Simulation summary

According to transition-state theory on r2SCAN+rVV10, the reaction HfCp(NMe2)3 → C11H22HfN3* + H* (by C-H scission; HfCp(NMe2)3 = (cyclopentadienyl)tris(dimethylamido)hafnium) at a full inhibitor layer of butylamine (bound by BuNH2 → C4H10N* + ½ H2; 6.1 per nm²), less one molecule per cell, on W (110), bare (1.48 nm² cell, gas at 10 Pa) (remark: not checked against measurements; from a constrained structure, not a true saddle; the final products' energy is unknown; the inhibitors move aside, over an unknown barrier; with estimated vibrations) has a log10 of the net rate per site in s⁻¹ at 150 °C, for this reaction in the absence of competing ones of -62.6, a log10 of the net rate per site in s⁻¹ at 250 °C, for this reaction in the absence of competing ones of -52.0 and a log10 of the net rate per site in s⁻¹ at 350 °C, for this reaction in the absence of competing ones of -44.8.
According to transition-state theory on r2SCAN+rVV10, the reaction [I]* + HfCl4 → Cl* + [I]HfCl3* at a full inhibitor layer of iodoethane (bound by EtI → C2H5* + I*; 1.7 per nm²), less one molecule per cell, on amorphous HfO₂ with 6.7 OH per 100 Å² of surface (1.19 nm² cell, gas at 10 Pa) (remark: not checked against measurements; in the adsorbed product the ligand only bridges to the surface; one patch of a glass that a learned potential made; the product can fall back, so it assumes a further step that takes 1 s; with estimated vibrations) has a log10 of the net rate per site in s⁻¹ at 150 °C, for this reaction in the absence of competing ones of -12.5, a log10 of the net rate per site in s⁻¹ at 250 °C, for this reaction in the absence of competing ones of -7.7 and a log10 of the net rate per site in s⁻¹ at 350 °C, for this reaction in the absence of competing ones of -5.3.
According to transition-state theory on ωB97M-V//r2SCAN+rVV10, the reaction [C2F3O2]* + Mo(CO)6 → [C2F3O2]Mo(CO)5* + CO at a full inhibitor layer of CF3COOH (bound by CF3COOH + OH* → C2O2F3* + H2O; 3.4 per nm²), less one molecule per cell, on amorphous SiO₂ with 4.1 OH per 100 Å² of surface (1.45 nm² cell, gas at 10 Pa) (remark: not checked against measurements; an unconfirmed saddle; one patch of a glass that a learned potential made; the separated products may be too high; the slab has a lower form; with estimated vibrations) has a log10 of the net rate per site in s⁻¹ at 150 °C, for this reaction in the absence of competing ones of -9.7, a log10 of the net rate per site in s⁻¹ at 250 °C, for this reaction in the absence of competing ones of -7.8 and a log10 of the net rate per site in s⁻¹ at 350 °C, for this reaction in the absence of competing ones of -6.5.
According to transition-state theory on HSE06-D3(BJ)//r2SCAN+rVV10, the reaction MoCl5 → MoCl4* + Cl* at a full inhibitor layer of iodoethane (bound by EtI + H* → C2H5* + HI; 4.5 per nm²), less one molecule per cell, on amorphous Al₂O₃ with 7.2 OH per 100 Å² of surface (1.11 nm² cell, gas at 10 Pa) (remark: not checked against measurements; a higher saddle may lie on the way; a product has no bond to the surface, and might desorb; a surface atom is drawn up, over an unknown barrier; an unconfirmed saddle; one patch of a glass that a learned potential made; other bonds change too; the product can fall back, so it assumes a further step that takes 1 s; the slab has a lower form; with estimated vibrations) has a log10 of the net rate per site in s⁻¹ at 250 °C, for this reaction in the absence of competing ones of 2.5, a log10 of the net rate per site in s⁻¹ at 400 °C, for this reaction in the absence of competing ones of 1.5 and a log10 of the net rate per site in s⁻¹ at 550 °C, for this reaction in the absence of competing ones of -1.0.
According to transition-state theory on rev-vdW-DF2//r2SCAN+rVV10, the reaction Mo(cht)(CO)3 → Mo(cht)(CO)2* + CO (Mo(cht)(CO)3 = tricarbonyl(cycloheptatriene)molybdenum) on amorphous TiO2 with 4.1 OH per nm² (1.46 nm² cell, gas at 10 Pa) (remark: this method missed its lab check on sticking probabilities; one patch of a glass that a learned potential made; with estimated vibrations) has a log10 of the net rate per site in s⁻¹ at 150 °C, for this reaction in the absence of competing ones of -11.4, a log10 of the net rate per site in s⁻¹ at 250 °C, for this reaction in the absence of competing ones of -9.6, a log10 of the net rate per site in s⁻¹ at 350 °C, for this reaction in the absence of competing ones of -8.3 and a log10 of the net rate per site in s⁻¹ at 450 °C, for this reaction in the absence of competing ones of -7.4.
According to transition-state theory on r2SCAN+rVV10, the reaction CoCp(CO)2 → C7H4CoO2* + H* (by C-H scission; CoCp(CO)2 = dicarbonyl(cyclopentadienyl)cobalt) on Ru (0001), bare (1.01 nm² cell, gas at 10 Pa) (remark: this method missed its lab check on sticking probabilities; a lower path may exist; assumes that the H is carried off; with estimated vibrations) has a log10 of the net rate per site in s⁻¹ at 150 °C, for this reaction in the absence of competing ones of 4.3, a log10 of the net rate per site in s⁻¹ at 250 °C, for this reaction in the absence of competing ones of 4.2, a log10 of the net rate per site in s⁻¹ at 350 °C, for this reaction in the absence of competing ones of 4.2 and a log10 of the net rate per site in s⁻¹ at 450 °C, for this reaction in the absence of competing ones of 4.2.
At the transition-state theory on rev-vdW-DF2//r2SCAN+rVV10 level, the reaction Mo(PhEt)2 → C16H19Mo* + H* (by C-H scission; Mo(PhEt)2 = bis(ethylbenzene)molybdenum) at a full inhibitor layer of pyridine (bound by pyridine → C5H4N* + ½ H2; 4.6 per nm²) on bare Mo(110) (1.54 nm² cell, gas at 10 Pa) (remark: not checked against measurements; a structure isn't fully relaxed; assumes that the H is carried off; with estimated vibrations) shows a log10 of the net rate per site in s⁻¹ at 150 °C, for this reaction in the absence of competing ones of -14.8, a log10 of the net rate per site in s⁻¹ at 250 °C, for this reaction in the absence of competing ones of -12.4 and a log10 of the net rate per site in s⁻¹ at 350 °C, for this reaction in the absence of competing ones of -10.7.
At the transition-state theory on rev-vdW-DF2//r2SCAN+rVV10 level, the reaction Hf(OtBu)4 → C16H35HfO4* + H* (by C-H scission; Hf(OtBu)4 = tetrakis(tert-butoxo)hafnium) on Cu (111), bare (1.48 nm² cell, gas at 10 Pa) (remark: this method missed its lab check on sticking probabilities; assumes that the H is carried off) shows a log10 of the net rate per site in s⁻¹ at 150 °C, for this reaction in the absence of competing ones of -9.0, a log10 of the net rate per site in s⁻¹ at 250 °C, for this reaction in the absence of competing ones of -8.3, a log10 of the net rate per site in s⁻¹ at 350 °C, for this reaction in the absence of competing ones of -7.8 and a log10 of the net rate per site in s⁻¹ at 450 °C, for this reaction in the absence of competing ones of -7.5.
At the transition-state theory on optB88-vdW//r2SCAN+rVV10 level, the reaction N-H* + Hf(NMe2)4 → N-Hf(NMe2)3* + HNMe2 (Hf(NMe2)4 = tetrakis(dimethylamido)hafnium) at a full inhibitor layer of butylamine (bound by BuNH2 → C4H11N*; 1.7 per nm²) on a-Si₃N₄ with 4.3 NH₂/nm² and 4.3 NH/nm² (1.16 nm² cell, gas at 10 Pa) (remark: not checked against measurements; its edge-sharing tetrahedra may be unusually reactive; one patch of a glass that a learned potential made; the reference layer relaxed to a lower form; the slab has a lower form; with estimated vibrations) shows a log10 of the net rate per site in s⁻¹ at 150 °C, for this reaction in the absence of competing ones of 3.7, a log10 of the net rate per site in s⁻¹ at 250 °C, for this reaction in the absence of competing ones of 1.8 and a log10 of the net rate per site in s⁻¹ at 350 °C, for this reaction in the absence of competing ones of 0.4.
At the transition-state theory on r2SCAN+rVV10 level, the reaction [CH3O]* + Mo(PhEt)2 → [CH3O]Mo(PhEt)* + PhEt (Mo(PhEt)2 = bis(ethylbenzene)molybdenum) at a full inhibitor layer of trimethoxy(propyl)silane (bound by Si(nPr)(OMe)3 → SiC5H13O2* + CH3O*; 1.7 per nm²) on bare TiN(100) (1.78 nm² cell, gas at 10 Pa) (remark: not checked against measurements; no saddle was found; the products lie above the transition state; with estimated vibrations) shows a log10 of the net rate per site in s⁻¹ at 150 °C, for this reaction in the absence of competing ones of -15.8, a log10 of the net rate per site in s⁻¹ at 250 °C, for this reaction in the absence of competing ones of -13.0 and a log10 of the net rate per site in s⁻¹ at 350 °C, for this reaction in the absence of competing ones of -11.1.
At the transition-state theory on optB88-vdW//r2SCAN+rVV10 level, the reaction MoOCl3* + H2 → MoHOCl2* + HCl on N-MoOCl₃* on AlN(0001) (surface Al terminated by 75% NH₂ and 25% NH₃), formed by reaction of MoOCl₄ with N-H* and elimination of HCl (1.00 nm² cell, gas at 10 Pa) (remark: not checked against measurements; the polar slab has an unscreened field; the precursor's own reaction is doubtful; the reference surface relaxed to a lower form) shows a log10 of the net rate per site in s⁻¹ at 150 °C, for this reaction in the absence of competing ones of -11.4, a log10 of the net rate per site in s⁻¹ at 250 °C, for this reaction in the absence of competing ones of -8.1, a log10 of the net rate per site in s⁻¹ at 350 °C, for this reaction in the absence of competing ones of -6.0 and a log10 of the net rate per site in s⁻¹ at 450 °C, for this reaction in the absence of competing ones of -4.5.
According to transition-state theory on rev-vdW-DF2//r2SCAN+rVV10, the reaction [C2H3O2]* + HfCl4 → Cl* + [C2H3O2]HfCl3 at a full inhibitor layer of acetic acid (bound by AcOH + OH* → C2H3O2* + H2O; 3.4 per nm²), less one molecule per cell, on amorphous WO₃ slab with a surface OH density of 4.1 per nm², modeling the native oxide on tungsten (1.46 nm² cell, gas at 10 Pa) (remark: not checked against measurements; a structure isn't fully relaxed; from a constrained structure, not a true saddle; in the adsorbed product the ligand only bridges to the surface; one patch of a glass that a learned potential made; with estimated vibrations) has a log10 of the net rate per site in s⁻¹ at 150 °C, for this reaction in the absence of competing ones of -3.1, a log10 of the net rate per site in s⁻¹ at 250 °C, for this reaction in the absence of competing ones of -2.1 and a log10 of the net rate per site in s⁻¹ at 350 °C, for this reaction in the absence of competing ones of -1.7.
At the transition-state theory on r2SCAN+rVV10 level, the reaction EtOH → OEt* + H* (by O-H scission; EtOH = ethanol) on OH-covered Cu₂O(100) (5.6 bridging OH per nm²), a model for native Cu oxide (1.43 nm² cell, gas at 10 Pa) (remark: this method missed its lab check on sticking probabilities; the product can fall back, so it assumes a further step that takes 1 s; with estimated vibrations) shows a log10 of the net rate per site in s⁻¹ at 150 °C, for this reaction in the absence of competing ones of -3.7, a log10 of the net rate per site in s⁻¹ at 250 °C, for this reaction in the absence of competing ones of -5.6, a log10 of the net rate per site in s⁻¹ at 350 °C, for this reaction in the absence of competing ones of -6.9 and a log10 of the net rate per site in s⁻¹ at 450 °C, for this reaction in the absence of competing ones of -7.9.
According to transition-state theory on rev-vdW-DF2//r2SCAN+rVV10, the reaction [C5H7O2]* + MoCl5 → Cl* + [C5H7O2]MoCl4* at a full inhibitor layer of acetylacetone (enol) (bound by Hacac + OH* → C5H7O2* + H2O; 3.1 per nm²), less one molecule per cell, on amorphous Ta2O5 with 4.7 OH per nm² (1.27 nm² cell, gas at 10 Pa) (remark: not checked against measurements; in the adsorbed product the ligand only bridges to the surface; one patch of a glass that a learned potential made; the product can fall back, so it assumes a further step that takes 1 s; the slab has a lower form; with estimated vibrations) has a log10 of the net rate per site in s⁻¹ at 250 °C, for this reaction in the absence of competing ones of -6.9, a log10 of the net rate per site in s⁻¹ at 400 °C, for this reaction in the absence of competing ones of -8.3 and a log10 of the net rate per site in s⁻¹ at 550 °C, for this reaction in the absence of competing ones of -9.1.